Simulation summary

r²SCAN+rVV10 predicts that Hg2GeSiAs4 (I-4) has a formation energy of -0.01 eV atom⁻¹.
Measurements on Nb2C (phase not stated) find a formation enthalpy of -45.4 kcal/mol (298 K). r2SCAN meta-GGA gives alpha-Nb2C (Pnma, No. 62) a formation energy of -0.59 eV atom⁻¹.
r²SCAN+U gives triclinic FeCu7Sr16O28 (P1, No. 1) a formation energy of -2.27 eV atom⁻¹.
r2SCAN meta-GGA gives Ba7MgGa32O56 (C2) a formation energy of -2.26 eV atom⁻¹.
r2SCAN meta-GGA gives trigonal In4Ti8CN3 (P-3m1, No. 164) a formation energy of -1.11 eV atom⁻¹.
r2SCAN meta-GGA gives tetragonal GaBe2Ti2 (P4/mbm, No. 127) a formation energy of -0.36 eV atom⁻¹.
r²SCAN+rVV10 predicts that trigonal Mg3SeS2 (P-3m1, No. 164) has a formation energy of -1.62 eV atom⁻¹.
r2SCAN meta-GGA gives MnSi15N32 (R-3) a formation energy of -0.59 eV atom⁻¹.